* MoN<sub>2</sub>Ti in #9: optB88-vdW (remark: doubtful: it includes the strain energy of another functional's geometry) formation energy per atom -1.2 eV per atom